First-principles data

| Compound | Case | Functional | Remark | net Bader charge of the adsorbate [e] | ΔΦ (after minus before adsorption) [eV] | Upper end of the adsorbate's harmonic vibrational spectrum [cm-1] |
|---|---|---|---|---|---|---|
| SiH4 adsorbed on I-precovered Mo(321) with 6.3 I atoms per nm² | supercell area of 1.11 nm² | rev-vdW-DF2 | an adsorbed state may be short-lived; it may split as it lands | -0.63 | 0.20 | 2136 |
| CH2CH2I adsorbed on Ir(111) precovered with 1.9 (Cp) per nm² | 1.61 nm² cell | rev-vdW-DF2 | the layer has a lower arrangement that the search missed | 0.00 | -0.21 | 3005 |